Calculated properties

## sapphire (aluminium oxide), Y substituting for Al neighboring a vacant Al site (YAl–VAl), charge 0, spin 1/2, about C1 symmetry, nucleus: Al with 6 O at 1.83 to 1.98 Å, 1.98 Å from the atom with the most spin
PBEsol on HSE06 geometries results
remark: a lower, rearranged state exists; the isotropic part lacks core polarization
²⁷Al isotropic hyperfine coupling constant: -12.4 MHz
²⁷Al anisotropic hyperfine constant b (A∥ = a + 2b): 0.48 MHz